Calculated properties

SnHfO4 [P21/m]
functional: PBEsol
remark: doubtful
hole mass (harmonic mean over directions): 1.919 m_e

InAlN2 [P3m1], +2.4% shear strain between [1-100] and [0001]
functional: PBE
hole mass (harmonic mean over directions): 0.493 m_e
energy relative to the unstrained cell: 1.426 meV/atom
shear stress: 1.435 GPa

cubic perovskite yttrium orthoaluminate
functional: TPSS
hole mass (harmonic mean over directions): 0.736 m_e

SF4 [P212121]
functional: PBE+D3(BJ)
hole mass (harmonic mean over directions): 3.876 m_e

zirconium dioxide [C2/m]
functional: PBEsol
remark: doubtful
hole mass (harmonic mean over directions): 3.432 m_e

TaY2AsO8 [Cm], under biaxial strain of -1% in the (100) plane
functional: r²SCAN
remark: doubtful
hole mass (harmonic mean over directions): 3.188 m_e

GaIn3P4 [R3m], -2.4% biaxial strain in (0001), no Poisson relaxation
functional: LAK
hole mass (harmonic mean over directions): 0.267 m_e

niobium(V) oxide [Pmmn], under biaxial strain of +2.25% in the (010) plane
functional: r2SCAN+rVV10
hole mass (harmonic mean over directions): 2.125 m_e

hafnium titanate [Pmmm]
functional: rSCAN
hole mass (harmonic mean over directions): 2.142 m_e

yavapaiite-type BaGeP2O8 [C2/m], -1% uniaxial strain along [100]
functional: PBEsol
remark: doubtful
hole mass (harmonic mean over directions): 2.117 m_e

AlInSc3N5 [C2/c]
functional: PBE
remark: doubtful
hole mass (harmonic mean over directions): 0.481 m_e

GeSi3O8 [Immm]
functional: rev-vdW-DF2
hole mass (harmonic mean over directions): 1.275 m_e

Cs2FeGaS4 [C2], +3% biaxial strain in the (001) plane
functional: PBE
remark: doubtful
hole mass (harmonic mean over directions): 2.985 m_e

GaYO3 [R-3c], in the YAlO3 lattice
functional: PBE
remark: doubtful
hole mass (harmonic mean over directions): 1.566 m_e

Si3Ge3N8 [Pm], under biaxial strain of -1.5% in the (001) plane
functional: PBE
hole mass (harmonic mean over directions): 1.390 m_e

Zn4S3Se [P3m1], under biaxial strain of +2% in the (0001) plane
functional: PBE
hole mass (harmonic mean over directions): 0.393 m_e
energy relative to the unstrained cell: 6.578 meV/atom
mean in-plane stress, positive in tension: 2.580 GPa